{"compound": "Cl-terminated Si(100)-(2×1) (one Cl per dimer atom)", "system": "F atom (bonded to Si of the surface; one of 3 alike) of reacted ClF3 (split into Cl (on Si) and 3 × F (on Si)), surface coverage 0.85 nm⁻²", "method": "r2SCAN+rVV10", "remark": "other products may be lower", "bond length F-Si (to the surface) [Å]": 1.58, "height above the adsorbate-free surface's top heavy atom [Å]": 0.1}